Relaxed structures from a DFT study of a C vacancy near the interface of SiO2 on the polar faces of 4H-SiC (model 3)

They can include metastable forms and reference structures, such as a clean host or a free molecule. Learned potentials proposed many of the starting structures, and made any amorphous part.

A periodic cell (C90H8O62Si119, charge -2), relaxed in HSE06:
279
Lattice="11.0972 0 0 -0.4268 11.089 0 -0.2774 0.1456 26.3739" pbc="T T T"
C 4.105 4.494 0.605
C 3.258 7.486 0.58
C 8.018 0.791 0.678
C 5.014 1.528 0.704
C 10.113 3.016 0.736
C 7.121 3.767 0.683
C 1.137 5.223 0.746
C 5.495 9.647 0.681
C 0.024 0.057 0.755
C 1.941 2.185 0.751
C 9.28 5.97 0.799
C 6.296 6.711 0.763
C 0.318 8.176 0.794
C 8.498 8.984 0.82
C 2.399 10.415 0.835
Si 3.698 2.752 1.246
Si 9.757 1.268 1.289
Si 6.721 2.03 1.32
Si 0.71 3.5 1.348
Si 8.833 4.246 1.335
Si 5.832 4.984 1.311
Si 2.849 5.742 1.268
Si 4.995 7.943 1.306
Si 4.173 10.887 1.291
Si -0.121 6.459 1.377
Si 8.013 7.207 1.356
Si 2.015 8.661 1.377
Si 10.215 9.449 1.419
Si 7.161 10.185 1.377
Si 1.612 0.547 1.629
C 9.712 1.279 3.201
C 6.71 2.026 3.2
C 3.704 2.764 3.163
C 0.729 3.502 3.23
C 8.836 4.24 3.218
C 5.84 4.983 3.192
C 2.867 5.735 3.171
C 7.998 7.22 3.23
C 4.991 7.946 3.194
C 7.149 10.168 3.24
C 4.152 10.892 3.197
C -0.115 6.463 3.251
C 2.023 8.67 3.256
C 10.16 9.43 3.284
C 1.598 0.547 3.412
Si 8.421 2.513 3.847
Si 5.418 3.26 3.827
Si 2.441 4.006 3.833
Si 7.557 5.479 3.845
Si 4.565 6.22 3.835
Si 6.283 0.302 3.856
Si 3.327 1.052 3.894
Si 0.293 1.796 3.914
Si 10.547 4.74 3.869
Si 1.593 6.948 3.874
Si 9.708 7.7 3.886
Si 6.706 8.437 3.853
Si 3.725 9.174 3.866
Si 8.863 10.656 3.882
Si 0.751 9.89 3.952
C 6.282 0.301 5.739
C 8.417 2.516 5.734
C 5.421 3.263 5.715
C 2.442 4.006 5.723
C 10.552 4.744 5.75
C 7.558 5.481 5.729
C 4.568 6.224 5.718
C 6.705 8.435 5.732
C 3.722 9.181 5.749
C 3.31 1.052 5.768
C 0.301 1.79 5.78
C 1.593 6.957 5.752
C 9.701 7.701 5.763
C 0.742 9.907 5.812
C 8.852 10.652 5.762
Si 1.592 0.558 6.416
Si 9.694 1.289 6.393
Si 6.701 2.03 6.36
Si 3.719 2.781 6.378
Si 0.739 3.516 6.389
Si 8.843 4.248 6.365
Si 5.844 4.993 6.356
Si 2.868 5.728 6.378
Si -0.114 6.471 6.393
Si 7.989 7.207 6.373
Si 4.999 7.944 6.372
Si 2.022 8.675 6.414
Si 10.127 9.419 6.423
Si 7.139 10.154 6.378
Si 4.152 10.901 6.392
C 6.694 2.031 8.23
C 3.706 2.783 8.245
C 8.847 4.254 8.232
C 5.837 4.997 8.226
C 2.86 5.735 8.246
C 7.995 7.211 8.242
C 5 7.946 8.24
C 1.585 0.559 8.296
C 9.696 1.285 8.255
C 0.74 3.511 8.258
C -0.11 6.482 8.261
C 2.016 8.683 8.281
C 10.129 9.422 8.299
C 7.14 10.149 8.251
C 4.141 10.903 8.26
Si 7.126 3.769 8.845
Si 10.97 0.061 8.941
Si 7.984 0.793 8.866
Si 4.972 1.551 8.886
Si 2.016 2.289 8.934
Si 10.126 3.012 8.882
Si 4.121 4.503 8.9
Si 1.156 5.238 8.907
Si 9.282 5.986 8.885
Si 6.289 6.722 8.872
Si 3.295 7.452 8.914
Si 8.427 8.921 8.928
Si 5.425 9.67 8.889
Si 2.438 10.404 8.93
Si 0.319 8.195 8.957
C 7.971 0.788 10.723
C 10.118 2.999 10.748
C 7.118 3.78 10.699
C 9.296 5.989 10.749
C 6.302 6.731 10.736
C 10.961 0.065 10.837
C 4.951 1.563 10.759
C 2.013 2.29 10.833
C 4.1 4.514 10.77
C 1.137 5.226 10.761
C 3.305 7.466 10.774
C 8.44 8.912 10.827
C 5.426 9.678 10.759
C 2.435 10.408 10.807
C 0.334 8.199 10.86
Si 6.682 2.045 11.279
Si 8.847 4.26 11.309
Si 5.811 5.016 11.323
Si 9.638 1.299 11.423
Si 0.714 3.521 11.433
Si 8.011 7.16 11.441
Si 5.013 7.94 11.387
Si 7.139 10.154 11.382
Si 4.143 10.914 11.402
Si 1.59 0.553 11.45
Si 3.711 2.827 11.503
Si 2.807 5.764 11.508
Si -0.088 6.453 11.474
Si 2.063 8.674 11.518
Si 10.149 9.424 11.516
C 6.659 2.038 13.08
C 8.845 4.268 13.124
C 5.74 5.058 13.134
C 5.095 7.965 13.237
C 7.147 10.146 13.247
C 1.588 0.546 13.328
C 9.567 1.296 13.326
C 0.636 3.459 13.306
C -0.001 6.406 13.339
C 4.17 10.932 13.285
C 8.049 7.115 13.361
C 2.15 8.629 13.408
C 3.713 2.861 13.486
C 10.171 9.432 13.459
Si 6.309 0.366 13.757
Si 0.197 1.746 13.833
Si 8.231 2.674 13.841
Si 6.778 8.388 13.824
Si 3.313 1.069 13.928
Si 5.572 3.358 13.879
Si 10.486 4.752 13.864
Si 7.465 5.294 13.861
Si 3.859 9.173 13.936
Si 4.534 6.304 13.963
Si 2.135 6.497 13.981
Si 9.81 7.622 13.983
Si 0.863 9.877 14.036
Si 8.79 10.654 13.973
Si 2.222 4.003 14.206
C 7.113 3.751 15.08
O 6.467 0.592 15.373
O -0.024 1.72 15.445
O 10.232 4.808 15.518
O 5.125 6.016 15.521
H 9.765 7.618 15.466
O 6.749 8.331 15.457
O 3.354 0.861 15.557
O 1.818 7.039 15.633
O 4.253 9.158 15.58
O 8.472 10.683 15.614
O 1.05 10.13 15.692
O 1.927 3.417 15.793
H 7.114 3.77 16.164
Si 7.129 11.118 16.417
Si 5.574 8.781 16.469
Si 0.86 2.462 16.562
Si 1.94 11.177 16.571
Si 10.564 4.808 17.088
Si 4.832 6.096 17.084
Si 1.933 6.626 17.164
O 6.31 9.995 17.268
O 1.532 1.242 17.378
O 7.939 1.21 17.447
O -0.162 3.286 17.521
O 3.306 5.842 17.484
O 5.266 7.601 17.54
O 0.737 5.646 17.559
O 2.781 10.511 17.782
O 5.636 4.931 17.865
O 9.401 5.504 18.003
O 1.848 7.754 18.358
Si 7.643 1.649 18.94
O 7.086 3.159 19.05
Si 5.787 4.105 19.226
Si 9.668 6.26 19.418
O 10.553 7.629 19.421
Si 2.628 10.51 19.38
O 4.518 3.173 19.625
O 6.571 0.663 19.673
Si 0.977 8.165 19.653
O 9.032 1.564 19.776
O 1.222 9.777 19.789
O 3.878 9.608 19.91
O 3.106 0.918 20.036
O 8.211 6.669 19.98
O 6.046 5.177 20.413
O 10.418 5.177 20.384
O 5.92 7.846 20.515
Si 3.884 2.163 20.73
Si 6.827 6.539 20.782
Si 4.818 8.918 21.02
O 1.422 7.592 21.126
Si 6.311 0.584 21.274
Si 9.077 1.664 21.375
O 5.054 1.518 21.651
O 2.961 3.029 21.736
O 5.625 10.143 21.734
O 9.458 3.154 21.821
Si 10.382 4.471 21.825
O 10.134 0.63 22.015
O 7.625 1.225 21.971
O 3.857 8.116 22.035
O 2.836 5.681 22.093
Si 2.51 7.262 22.269
O 0.734 4.12 22.418
O 7.188 6.408 22.361
Si 2.333 4.233 22.604
O 9.682 5.497 22.842
O 8.757 9.62 23.279
Si 8.29 5.984 23.445
Si 9.498 11.049 23.459
O 2.045 7.592 23.829
O -0.133 11.032 24.133
O 2.723 4.167 24.192
O 8.693 7.27 24.32
Si 8.07 8.727 24.439
O 9.015 0.817 24.471
O 7.747 4.921 24.503
O 6.465 8.617 24.539
O 5.275 4.118 24.622
O 7.148 2.432 24.675
O 3.974 9.097 24.687
O 5.956 11.1 24.679
O 4.073 6.39 24.765
Si 3.172 7.723 25.043
Si 3.911 4.809 25.114
Si 7.584 0.991 25.203
Si 6.754 3.877 25.209
Si 5.39 9.669 25.206
Si 0.81 0.4 25.582
O 1.348 1.971 25.723
O 8.54 9.42 25.81
O 1.735 10.563 25.8
H 4.745 1.657 25.98
H 9.868 3.185 26.013
H 0.801 5.36 26.023
H 6.038 6.856 26.043
H 9.034 6.13 26.085
H 0.036 8.334 26.072

A periodic cell (C181H16O124Si238, charge +2), relaxed in HSE06:
559
Lattice="10.6704 11.089 0 -11.524 11.089 0 -0.2774 0.1456 26.3739" pbc="T T T"
C 4.123 4.501 0.594
C 3.267 7.498 0.603
C 3.683 15.574 0.625
C 2.848 18.559 0.596
C 0.031 0.053 0.75
C 1.953 2.182 0.749
C -0.971 3.016 0.74
C -5.591 9.631 0.694
C 5.497 9.664 0.689
C -3.498 11.87 0.689
C 7.603 11.885 0.667
C -6.498 12.612 0.706
C 4.592 12.619 0.726
C -1.398 14.099 0.747
C -4.381 14.856 0.671
C 6.697 14.852 0.7
C 1.152 5.223 0.753
C -1.805 5.969 0.799
C -4.793 6.702 0.784
C 6.31 6.72 0.764
C 0.329 8.174 0.806
C -2.588 8.977 0.821
C 8.509 8.963 0.82
C -8.689 10.408 0.832
C 2.399 10.418 0.846
C -0.397 11.146 0.765
C 1.524 13.273 0.771
C 0.721 16.306 0.762
C -2.232 17.057 0.799
C -0.095 19.259 0.802
Si -7.813 13.842 1.228
Si 0.724 3.499 1.341
Si -2.256 4.244 1.329
Si 2.866 5.745 1.26
Si -6.092 7.931 1.318
Si 5.008 7.953 1.299
Si -6.912 10.879 1.281
Si 4.175 10.893 1.299
Si -1.76 12.352 1.288
Si 9.34 12.355 1.276
Si -4.789 13.117 1.309
Si 6.303 13.116 1.322
Si 3.279 13.839 1.262
Si -2.676 15.332 1.327
Si -5.673 16.074 1.292
Si 5.409 16.066 1.321
Si 2.433 16.822 1.278
Si -0.109 6.457 1.374
Si -3.075 7.203 1.354
Si 2.021 8.666 1.386
Si -0.874 9.447 1.415
Si -3.926 10.176 1.378
Si 7.175 10.185 1.354
Si 0.294 14.586 1.355
Si -0.536 17.544 1.375
Si -3.498 18.29 1.364
Si 1.602 19.742 1.372
Si -1.3 20.532 1.409
Si -9.902 11.63 1.62
Si 1.188 11.636 1.636
C 0.744 3.498 3.237
C -2.247 4.236 3.224
C 2.884 5.731 3.179
C -3.085 7.214 3.241
C -6.093 7.937 3.214
C 5.007 7.944 3.201
C 7.167 10.161 3.235
C -6.931 10.885 3.201
C 4.162 10.889 3.212
C -1.8 12.364 3.213
C 9.299 12.364 3.204
C -4.799 13.111 3.203
C 6.298 13.108 3.212
C 3.29 13.848 3.186
C -7.804 13.851 3.164
C 0.315 14.587 3.248
C -2.672 15.325 3.225
C -5.666 16.069 3.192
C 5.425 16.065 3.211
C 2.453 16.816 3.192
C -3.511 18.3 3.245
C -0.101 6.459 3.26
C 2.035 8.668 3.274
C -0.925 9.426 3.294
C -3.935 10.159 3.251
C -0.529 17.547 3.261
C 1.612 19.753 3.264
C -1.35 20.514 3.289
C -9.912 11.63 3.413
C 1.182 11.632 3.427
Si 2.457 4.001 3.82
Si -3.527 5.473 3.841
Si 4.583 6.216 3.821
Si 6.723 8.433 3.843
Si -5.227 11.386 3.847
Si 5.873 11.384 3.847
Si -3.089 13.598 3.84
Si 8.009 13.597 3.838
Si -6.089 14.344 3.811
Si 5.005 14.341 3.829
Si 2.027 15.089 3.84
Si -3.949 16.561 3.837
Si 4.151 17.301 3.841
Si 0.308 1.79 3.901
Si -0.537 4.734 3.858
Si 1.608 6.943 3.866
Si -1.377 7.697 3.879
Si -4.38 8.43 3.854
Si -7.358 9.167 3.864
Si 3.74 9.17 3.861
Si 0.761 9.888 3.949
Si -2.223 10.652 3.878
Si 8.877 10.651 3.87
Si -8.181 12.134 3.878
Si 2.912 12.137 3.897
Si -0.122 12.882 3.915
Si -0.963 15.825 3.867
Si 1.181 18.032 3.874
Si -1.8 18.784 3.882
Si 0.339 20.972 3.943
C 2.461 3.999 5.735
C -3.522 5.474 5.741
C 4.587 6.215 5.73
C 6.723 8.428 5.741
C -5.225 11.384 5.746
C 5.873 11.38 5.745
C -3.091 13.6 5.744
C 8.008 13.599 5.74
C -6.083 14.344 5.719
C 5.013 14.342 5.729
C 2.032 15.088 5.744
C -3.946 16.563 5.737
C 4.157 17.303 5.739
C 0.318 1.783 5.785
C -0.528 4.737 5.756
C 1.61 6.948 5.769
C -1.382 7.696 5.772
C -4.379 8.426 5.75
C -7.36 9.173 5.763
C 3.739 9.172 5.76
C 0.755 9.902 5.823
C -2.232 10.647 5.773
C 8.867 10.646 5.768
C -8.196 12.131 5.769
C 2.9 12.132 5.784
C -0.11 12.876 5.797
C -0.956 15.828 5.764
C 1.183 18.039 5.769
C -1.805 18.783 5.775
C 0.333 20.988 5.82
Si 6.295 13.109 6.349
Si -5.652 16.07 6.333
Si 0.753 3.506 6.367
Si -2.238 4.24 6.355
Si 2.889 5.719 6.356
Si -0.104 6.465 6.372
Si -3.094 7.198 6.367
Si -6.086 7.934 6.373
Si 5.021 7.939 6.354
Si 2.037 8.674 6.394
Si -0.959 9.415 6.41
Si -3.944 10.147 6.372
Si 7.156 10.148 6.368
Si -6.926 10.891 6.382
Si 4.172 10.893 6.384
Si -9.914 11.638 6.397
Si 1.181 11.643 6.406
Si -1.814 12.372 6.386
Si 9.284 12.371 6.38
Si -4.801 13.11 6.351
Si -7.782 13.854 6.352
Si 3.312 13.862 6.373
Si 0.329 14.602 6.389
Si -2.662 15.329 6.36
Si 5.436 16.07 6.352
Si 2.458 16.808 6.379
Si -0.522 17.553 6.389
Si -3.515 18.288 6.364
Si 1.614 19.756 6.41
Si -1.381 20.502 6.409
C -2.225 4.245 8.243
C -4.806 13.109 8.244
C 6.294 13.105 8.236
C -7.791 13.849 8.243
C -2.655 15.334 8.248
C -5.65 16.074 8.229
C 5.436 16.071 8.241
C 0.758 3.501 8.265
C 2.887 5.722 8.291
C -0.099 6.478 8.27
C -3.085 7.202 8.255
C -6.088 7.932 8.265
C 5.023 7.934 8.251
C 2.029 8.682 8.289
C -0.954 9.418 8.306
C -3.942 10.14 8.264
C 7.158 10.137 8.262
C -6.935 10.89 8.27
C 4.164 10.887 8.273
C -9.918 11.641 8.299
C 1.176 11.642 8.305
C -1.811 12.367 8.265
C 9.29 12.366 8.261
C 3.306 13.858 8.257
C 0.333 14.6 8.281
C 2.456 16.811 8.271
C -0.516 17.562 8.282
C -3.511 18.288 8.255
C 1.609 19.762 8.302
C -1.378 20.506 8.303
Si 1.141 5.224 8.849
Si -4.365 14.84 8.845
Si 6.728 14.839 8.835
Si -7.334 15.546 8.829
Si 2.041 2.274 8.911
Si -0.956 2.997 8.873
Si -1.807 5.976 8.877
Si -4.792 6.71 8.867
Si 6.315 6.708 8.865
Si 3.321 7.481 8.855
Si 0.325 8.199 8.935
Si -2.657 8.914 8.919
Si -5.654 9.654 8.886
Si 5.45 9.658 8.886
Si -8.638 10.397 8.917
Si 2.456 10.408 8.915
Si -0.537 11.147 8.931
Si 10.563 11.142 8.927
Si -3.517 11.869 8.865
Si 7.581 11.869 8.858
Si -6.518 12.617 8.875
Si 4.577 12.625 8.872
Si 1.613 13.372 8.921
Si -1.376 14.089 8.877
Si 3.725 15.576 8.889
Si 0.755 16.326 8.914
Si -2.22 17.065 8.879
Si 2.88 18.524 8.923
Si -0.095 19.282 8.944
Si -3.077 20.002 8.916
C -3.93 3.751 10.702
C -4.777 6.714 10.746
C -3.528 11.861 10.74
C 7.576 11.856 10.73
C -4.378 14.855 10.723
C -0.114 0.064 10.839
C -0.939 2.994 10.761
C 1.158 5.235 10.787
C -1.772 5.981 10.768
C 3.307 7.461 10.799
C -2.642 8.903 10.835
C 5.439 9.632 10.782
C -5.658 9.652 10.774
C -8.641 10.407 10.815
C 2.453 10.396 10.816
C -0.544 11.152 10.843
C -6.539 12.632 10.769
C 4.566 12.617 10.757
C -9.477 13.38 10.83
C 1.617 13.374 10.83
C -1.38 14.079 10.757
C -7.355 15.559 10.759
C 3.719 15.575 10.782
C 0.75 16.328 10.814
C -2.203 17.069 10.765
C -5.208 17.798 10.756
C 2.873 18.519 10.833
C -3.067 19.99 10.831
Si 2.883 5.717 10.926
C 0.338 8.207 10.862
C -0.089 19.297 10.866
Si -2.215 4.245 11.312
Si -5.223 4.984 11.301
Si -4.807 13.112 11.289
Si 6.294 13.107 11.279
Si -2.643 15.337 11.306
Si -5.65 16.093 11.344
Si 0.746 3.504 11.414
Si -3.076 7.158 11.432
Si -6.075 7.917 11.389
Si 5.034 7.901 11.405
Si -3.947 10.138 11.386
Si 7.158 10.136 11.375
Si -6.928 10.892 11.398
Si 4.17 10.887 11.389
Si -9.919 11.64 11.435
Si 1.176 11.649 11.436
Si -1.861 12.382 11.427
Si 9.239 12.377 11.419
Si 0.311 14.604 11.411
Si -3.488 18.245 11.429
Si -0.092 6.489 11.453
Si -9.045 8.693 11.491
Si 2.036 8.698 11.489
Si -0.953 9.441 11.51
Si -7.777 13.863 11.478
Si 3.333 13.867 11.468
Si 2.446 16.789 11.476
Si -0.508 17.566 11.463
Si -1.372 20.523 11.51
C -2.182 4.257 13.138
C -5.238 4.989 13.115
C -4.816 13.093 13.1
C 6.288 13.083 13.089
C -2.628 15.348 13.128
C 7.136 10.108 13.246
C -5.734 16.092 13.187
C 0.736 3.556 13.308
C 4.994 7.846 13.296
C -6.066 7.885 13.26
C -3.956 10.11 13.259
C -6.908 10.904 13.287
C 4.187 10.878 13.272
C -9.919 11.688 13.319
C 1.183 11.67 13.317
C 9.183 12.398 13.34
C 0.277 14.608 13.29
C -0.032 6.469 13.371
C -3.06 7.103 13.357
C -9.012 8.727 13.424
C 2.102 8.68 13.432
C -1.916 12.39 13.354
C 3.369 13.873 13.444
C 2.438 16.767 13.434
C -0.487 17.58 13.383
C -3.498 18.191 13.351
C -0.934 9.456 13.47
C -7.74 13.922 13.483
C -1.371 20.552 13.47
Si 0.236 1.792 13.837
Si -4.355 8.351 13.839
Si 6.752 8.356 13.817
Si -5.192 11.422 13.786
Si 5.895 11.421 13.766
Si -0.188 12.886 13.842
Si -3.238 13.744 13.849
Si -2.82 2.655 13.855
Si -0.592 4.762 13.909
Si -3.565 5.265 13.877
O 2.832 5.662 13.943
Si -8.176 12.12 13.933
Si 2.933 12.119 13.915
Si -5.866 14.38 13.924
Si 5.22 14.393 13.88
Si -1.011 15.855 13.89
Si -3.981 16.36 13.891
Si 4.206 17.229 13.861
Si -1.383 7.688 14.01
Si -7.238 9.165 13.965
Si 3.861 9.173 13.973
Si -2.318 10.657 13.993
Si 8.778 10.663 13.991
Si 1.96 15.006 14.039
Si 1.229 18.09 14.039
Si -1.805 18.775 14.009
Si 4.714 6.16 14.139
Si 1.575 7.037 14.127
Si -10.29 9.989 14.059
Si 0.804 9.998 14.075
Si 2.36 3.863 14.155
C -3.935 3.729 15.095
C -4.348 14.822 15.112
O 0.052 1.857 15.441
O 6.729 8.255 15.433
O 6.008 11.613 15.381
O -5.035 11.655 15.395
O -0.837 4.864 15.54
O -6.233 5.932 15.466
H -1.381 7.639 15.488
O -4.383 8.241 15.46
O 3 11.936 15.532
O -0.332 12.952 15.45
O -1.331 15.923 15.512
H -1.841 18.748 15.489
O 4.233 9.125 15.597
O -6.852 9.151 15.588
O -2.62 10.64 15.621
O 8.451 10.683 15.62
O -8.137 11.961 15.553
O 2.01 3.576 15.738
O 1.544 7.295 15.723
O -10.087 10.236 15.698
O 1.029 10.249 15.707
O 1.619 14.722 15.664
O 1.358 18.3 15.67
H -3.938 3.722 16.179
H -4.31 14.794 16.195
Si 7.106 11.097 16.448
Si -5.535 8.734 16.487
Si 5.578 8.735 16.465
Si -3.952 11.079 16.456
Si 0.584 13.741 16.517
Si 0.935 2.588 16.564
Si -9.143 11.237 16.598
Si 1.981 11.268 16.594
Si 4.756 6.007 16.711
Si -0.566 4.871 17.14
O 3.206 5.896 17.087
Si -1.01 15.983 17.1
Si 4.292 17.123 17.064
Si 1.859 6.739 17.225
Si 1.448 17.851 17.227
O 5.275 7.418 17.344
O -4.781 9.936 17.267
O 6.316 9.922 17.27
O 1.28 12.541 17.329
O 7.454 12.293 17.445
O -9.892 12.477 17.354
O -0.093 3.37 17.523
O -5.877 7.521 17.492
O -3.525 12.242 17.463
O -0.428 14.526 17.498
O -6.088 15.847 17.476
O 0.172 16.965 17.475
O 2.757 16.96 17.473
O 0.702 5.727 17.57
O -8.371 10.526 17.8
O 2.748 10.537 17.793
O 5.093 15.934 17.779
O -1.728 5.544 18.034
O -2.194 16.608 18.011
O 1.415 18.939 18.418
O 1.922 7.752 18.468
O -4.527 14.27 18.802
Si -3.899 12.787 18.917
Si 7.178 12.754 18.951
O 6.649 14.279 19.005
Si -5.842 15.194 18.956
Si 5.335 15.205 19.201
O -0.525 7.658 19.395
Si 2.635 10.54 19.412
Si -8.514 10.552 19.417
Si -1.887 17.385 19.435
O -0.994 18.753 19.418
Si -1.458 6.319 19.464
O -7.083 14.285 19.47
O 4.082 14.285 19.647
Si 0.97 8.206 19.729
O -4.956 11.803 19.656
O 6.085 11.794 19.672
O 8.582 12.622 19.741
Si 0.504 19.314 19.721
O -9.927 9.838 19.828
O 1.22 9.812 19.797
O -2.537 12.825 19.787
O 3.889 9.625 19.894
O -7.258 9.655 19.913
O -2.907 6.784 19.966
O 2.68 12.037 20.04
O -8.469 12.065 20.009
O -5.575 16.379 20.011
O -3.335 17.807 19.99
O -5.061 5.266 20.297
O -1.1 16.279 20.332
O -0.73 5.232 20.424
O -5.211 7.923 20.501
O 5.89 7.861 20.553
Si -7.678 13.33 20.657
Si -4.766 17.595 20.697
Si -4.302 6.615 20.756
Si 3.439 13.285 20.76
Si -6.313 8.982 21.037
Si 4.807 8.955 21.049
O 1.371 7.643 21.195
O 0.961 18.718 21.166
Si -5.243 11.75 21.262
Si 5.863 11.718 21.289
Si 8.673 12.695 21.348
Si -2.487 12.861 21.398
O -6.495 12.713 21.572
O -8.583 14.227 21.644
O -5.523 10.226 21.73
O 5.62 10.184 21.738
O 4.607 12.645 21.681
O 2.491 14.148 21.734
O -1.498 3.061 21.758
Si -0.722 4.458 21.843
Si -1.154 15.643 21.815
O 7.192 12.365 21.945
O -2.109 14.346 21.861
O -7.269 8.164 22.039
O 9.659 11.589 21.97
O -1.431 11.812 22.016
O -3.942 12.403 21.965
O 2.859 5.76 22.1
O 3.811 8.209 22.065
O 2.412 16.797 22.084
O -4.471 17.2 22.247
O -3.951 6.433 22.325
Si 2.492 7.322 22.321
Si 2.075 18.371 22.291
O 0.746 4.231 22.44
O 0.282 15.286 22.425
Si 2.35 4.305 22.587
Si 1.883 15.359 22.61
O -1.863 16.751 22.738
O -1.543 5.351 22.882
O -2.379 9.71 23.288
O -2.67 20.561 23.284
Si -2.873 6.017 23.44
Si 9.5 10.95 23.437
Si -3.323 16.963 23.359
Si -1.622 11.131 23.462
O 2.014 7.636 23.871
O 1.631 18.658 23.86
O -11.234 11.051 24.119
O -0.152 11.084 24.131
O 2.781 4.19 24.161
O -2.327 7.317 24.212
O 2.27 15.272 24.196
O -3.16 18.237 24.31
Si -2.998 8.745 24.427
O 8.521 11.753 24.425
O -3.626 15.773 24.39
Si -3.499 19.777 24.429
O 6.424 8.793 24.492
O -2.519 12.003 24.48
O -3.528 5.102 24.571
O -4.594 8.544 24.578
O -6.179 15.368 24.598
O -7.093 9.049 24.7
O 3.925 9.168 24.717
O -5.087 11.01 24.672
O 5.833 11.254 24.722
O -4.591 13.429 24.717
O 6.917 13.616 24.671
O 4.805 15.067 24.665
O 4.06 6.455 24.775
O 3.678 17.437 24.781
Si 3.94 4.866 25.095
Si -7.898 7.681 25.058
Si 3.155 7.776 25.069
Si 3.48 15.857 25.124
Si -5.675 9.606 25.218
Si 5.336 9.776 25.203
Si -3.96 12.055 25.212
Si 7.15 12.117 25.184
Si -4.749 14.938 25.183
Si 6.316 14.985 25.224
Si -10.706 11.488 25.568
Si 0.384 11.501 25.583
O 1.357 1.971 25.725
O 0.936 13.065 25.746
O -2.528 9.415 25.815
O -9.357 10.558 25.8
O 1.725 10.56 25.814
O -2.934 20.381 25.808
H -1.216 3.188 26.016
H 0.816 5.361 26.029
H 6.059 6.876 26.043
H -6.762 12.739 25.982
H 4.314 12.75 26.003
H -1.637 14.269 26.024
H 0.392 16.44 26.038
H -2.05 6.135 26.083
H -5.05 6.841 26.065
H 0.052 8.333 26.083
H -2.488 17.221 26.082
H -0.376 19.415 26.079
